An yttrium substitutional on aluminum paired with an yttrium substitutional on aluminum (Y_Al–Y_Al) in AlN (charge -1, spin 1/2, about Cs symmetry, nucleus: Al with 4 N at 1.87 to 1.90 Å, 5.33 Å from the atom with the most spin) was studied in r2SCAN on HSE06 geometries, where its ²⁷Al quadrupolar coupling constant equals 2.34 MHz and its integrated spin magnetization in the atom's Voronoi volume equals 0.010 electrons.
HCOOH(a) → CHOH(a) + O(a) on Ru(101̄5) precovered with 2.2 trimethylenemethane/nm² (1.35 nm² cell, tmm: trimethylenemethane) was studied in harmonic transition-state theory on r2SCAN+rVV10//rev-vdW-DF2 (remark: the same calculation in rev-vdW-DF2 missed its lab check on clean surfaces' barriers; the layer has a lower arrangement that the search missed; counts from the reactant's rearranged layer; the search may have missed a lower arrangement of the layer; any barrier to entering the layer is left out), where its log10 of the reactive uptake coefficient at 300 °C, excluding site blocking by the layer equals 0.0.
Within HSE06 (relaxed in HSE06), an O vacancy in amorphous In-Sn-Zn oxide (In:Sn:Zn = 4:1:1) (Fermi level at the conduction band minimum, against ½O2) (remark: a learned potential made the glass; not checked against measurements) is found to have a formation energy spread (1σ) over sites at charge +2 of 0.62 eV.
the surface reaction Si₃H₈* → SiH₃SiHSiH₃* + H* on silicon-terminated Mo₃Si(110) precovered with 3.0 CO/nm² (supercell area of 1.35 nm²) was studied in r2SCAN+rVV10//rev-vdW-DF2 (remark: the same calculation in rev-vdW-DF2 missed its lab check on clean surfaces' barriers; it may split as it lands), where its activation barrier relative to the adsorbed reactant equals 0.43 eV.